Task: estimate the transition-state theory on HSE06-D3(BJ)//r²SCAN+rVV10 result for the reaction [C4H7O2]* + Hf(NMe2)4 → NMe2* + [C4H7O2]Hf(NMe2)3 (Hf(NMe2)4 = tetrakis(dimethylamido)hafnium) at a full inhibitor layer of butanoic acid (bound by nPrCOOH + OH* → C4H7O2* + H2O; 3.4 per nm²), less one molecule per cell, on a-SiO$_2$ with a surface OH coverage of 4.1 per nm² (1.45 nm² cell, gas at 10 Pa) (remark: not checked against measurements; a higher saddle may lie on the way; an unconfirmed saddle; one patch of a glass that a learned potential made; the slab has a lower form; with estimated vibrations).
Answer: log10 of the first-order rate constant for reaction of the adsorbed species, in s⁻¹, at 250 °C 0.3